Computed values

With DFT-r2SCAN, we obtain for a Ga dangling bond with two As and one O back-bond near the Al2O3/Ga-terminated GaAs(001) interface (0.8 Å into the GaAs from interface 1, the upper cation-terminated (001) face of GaAs against Al2O3, total charge +1, reaction: Ga-H → bare Ga + H in a nearby bond) (remark: one path at one site in one model; the bonds that change differ from those named; not checked against measurements) an energy of the transition state relative to the neutral passivated site alone and a hole at the valence edge of GaAs of 1.50 eV.